Compound & Method & Remark & Result \\
\hline
the reaction BH2I* → BHI* + H* on Mo(321) & RPBE//rev-vdW-DF2 & - & forward barrier E$_{a}$,fwd, referenced to the adsorbed reactant 0.64 eV; transition-state energy referenced to the vapor-phase reactant -1.71 eV \\
scission of chemisorbed Co(PF$_{3}$) into adsorbed Co and adsorbed PF$_{3}$ on Al/Co-terminated CoAl(110) & RPBE//rev-vdW-DF2 & the saddle has no imaginary mode on a rigid slab; an earlier saddle may be higher; the saddle is mainly another motion than the bond's breaking; the top lies below the separated reactants or products & forward barrier E$_{a}$,fwd, referenced to the adsorbed reactant -0.13 eV \\